Calculated properties

monoclinic Ag3SbTe4 (No. 12), Bi atom occupying a Te lattice site (next to 4 Ag and 2 Sb), 1 in 12
functional: SCAN+rVV10
remark: doubtful: it includes the strain energy of another functional's geometry
substitutional energy: 0.41 eV

trigonal MgZn7S7Se (No. 156), Br atom occupying a S lattice site (site 6 of 7), 1 in 21
functional: PET-OMat-S (machine-learned potential)
substitutional energy: 0.92 eV